First-principles data

Crystal  Space group  Theory  Result
UPa₃Li₃Se₈  R3̄m  DFT (r2SCAN)  number of electrons in occupied 6d states per Pa atom 2.5; number of electrons in occupied 5f states per Pa atom 1.8; centroid of the occupied Pa 5f PDOS (EF = 0) -0.97 eV; number of electrons in occupied 6d states per U atom 2.2; number of electrons in occupied 5f states per U atom 3.1; centroid of the occupied U 5f PDOS (EF = 0) -0.75 eV
C₈H₁₄F₃PS  P1̄  r²SCAN+rVV10  number of electrons in occupied 2p states per C atom 2.9; VBM-referenced center of mass of the occupied C 2p partial DOS -4.68 eV; number of electrons in occupied 1s states per H atom 0.7; VBM-referenced center of mass of the occupied H 1s partial DOS -4.54 eV; number of electrons in occupied 3p states per P atom 2.4; VBM-referenced center of mass of the occupied P 3p partial DOS -5.40 eV
PtRhRuZr  Pmmm  DFT (r2SCAN)  number of electrons in occupied 5d states per Pt atom 8.8; centroid of the occupied Pt 5d PDOS (EF = 0) -3.86 eV
Fe₆GeSi  P4/mmm  DFT (r2SCAN)  number of electrons in occupied 3d states per Fe atom 6.8; centroid of the occupied Fe 3d PDOS (EF = 0) -2.95 eV; number of electrons in occupied 4s states per Ge atom 1.5; centroid of the occupied Ge 4s PDOS (EF = 0) -10.02 eV; number of electrons in occupied 4p states per Ge atom 3.3; centroid of the occupied Ge 4p PDOS (EF = 0) -4.63 eV
W₅N₆  P6₃/mcm  DFT (r2SCAN)  number of electrons in occupied 5d states per W atom 4.1; centroid of the occupied W 5d PDOS (EF = 0) -4.64 eV; number of electrons in occupied 2p states per N atom 4.1; centroid of the occupied N 2p PDOS (EF = 0) -6.02 eV
Cu6Zn3Sn3Se4S8  Cm  DFT (r2SCAN)  number of electrons in occupied 3d states per Cu atom 9.8; VBM-referenced center of mass of the occupied Cu 3d partial DOS -1.94 eV; number of electrons in occupied 3d states per Zn atom 10; VBM-referenced center of mass of the occupied Zn 3d partial DOS -7.46 eV; number of electrons in occupied 5s states per Sn atom 1.3; VBM-referenced center of mass of the occupied Sn 5s partial DOS -9.03 eV
NiP₃O₉  P1̄  r²SCAN+U  number of electrons in occupied 3d states per Ni atom 8.1; VBM-referenced center of mass of the occupied Ni 3d partial DOS -2.08 eV; number of electrons in occupied 3p states per P atom 1.1; VBM-referenced center of mass of the occupied P 3p partial DOS -5.90 eV; number of electrons in occupied 2p states per O atom 5.0; VBM-referenced center of mass of the occupied O 2p partial DOS -3.18 eV
Zr9Al4O3  P63/mmc  DFT (r2SCAN)  number of electrons in occupied 4d states per Zr atom 3.0; centroid of the occupied Zr 4d PDOS (EF = 0) -1.95 eV; number of electrons in occupied 3p states per Al atom 2.3; centroid of the occupied Al 3p PDOS (EF = 0) -3.09 eV; number of electrons in occupied 2p states per O atom 4.8; centroid of the occupied O 2p PDOS (EF = 0) -7.10 eV
Cu₂SrBaGe₂  P3̄m1  DFT (r2SCAN)  number of electrons in occupied 5p states per Ba atom 6.0; centroid of the occupied Ba 5p PDOS (EF = 0) -13.38 eV; number of electrons in occupied 3d states per Cu atom 9.7; centroid of the occupied Cu 3d PDOS (EF = 0) -2.84 eV; number of electrons in occupied 4s states per Ge atom 1.7; centroid of the occupied Ge 4s PDOS (EF = 0) -8.02 eV
InTe  C2/m  r²SCAN+rVV10  number of electrons in occupied 5s states per In atom 1.2; VBM-referenced center of mass of the occupied In 5s partial DOS -5.50 eV; number of electrons in occupied 5p states per In atom 1.8; number of electrons in occupied 5s states per Te atom 1.7; VBM-referenced center of mass of the occupied Te 5s partial DOS -10.95 eV; number of electrons in occupied 5p states per Te atom 4.3
TiI₃Br  P2₁/m  r²SCAN+rVV10  number of electrons in occupied 3d states per Ti atom 2.7; VBM-referenced center of mass of the occupied Ti 3d partial DOS -1.92 eV; number of electrons in occupied 5p states per I atom 5.2; VBM-referenced center of mass of the occupied I 5p partial DOS -1.46 eV; number of electrons in occupied 4p states per Br atom 5.3; VBM-referenced center of mass of the occupied Br 4p partial DOS -2.27 eV
Nb₂K₄S₁₁  Pca2₁  r²SCAN+rVV10  number of electrons in occupied 3p states per K atom 6.0; VBM-referenced center of mass of the occupied K 3p partial DOS -13.28 eV; number of electrons in occupied 4d states per Nb atom 3.9; number of electrons in occupied 3p states per S atom 4.5; VBM-referenced center of mass of the occupied S 3p partial DOS -2.69 eV
Ga₂CdBr₂Cl₂  C2/m  r²SCAN+rVV10  number of electrons in occupied 4d states per Cd atom 10; VBM-referenced center of mass of the occupied Cd 4d partial DOS -7.77 eV; number of electrons in occupied 4s states per Ga atom 1.9; VBM-referenced center of mass of the occupied Ga 4s partial DOS -2.72 eV; number of electrons in occupied 4p states per Ga atom 0.9; number of electrons in occupied 4p states per Br atom 5.5
Ga₂Ni₅Si  I4/mmm  DFT (r2SCAN)  number of electrons in occupied 3d states per Ni atom 8.9; centroid of the occupied Ni 3d PDOS (EF = 0) -2.17 eV; number of electrons in occupied 4s states per Ga atom 1.0; centroid of the occupied Ga 4s PDOS (EF = 0) -8.08 eV; number of electrons in occupied 4p states per Ga atom 2.5; centroid of the occupied Ga 4p PDOS (EF = 0) -5.00 eV
Cr₃WV₄  Pmmm  DFT (r2SCAN)  number of electrons in occupied 3d states per V atom 3.9; centroid of the occupied V 3d PDOS (EF = 0) -1.63 eV; number of electrons in occupied 5d states per W atom 5.1; centroid of the occupied W 5d PDOS (EF = 0) -2.31 eV; number of electrons in occupied 3d states per Cr atom 5.2; centroid of the occupied Cr 3d PDOS (EF = 0) -1.62 eV
Np₂LiCsTe₄  Cmcm  r²SCAN+rVV10  number of electrons in occupied 5p states per Cs atom 6.0; VBM-referenced center of mass of the occupied Cs 5p partial DOS -8.51 eV; number of electrons in occupied 6d states per Np atom 2.0; number of electrons in occupied 5f states per Np atom 4.2; VBM-referenced center of mass of the occupied Np 5f partial DOS -0.70 eV; number of electrons in occupied 5s states per Te atom 1.7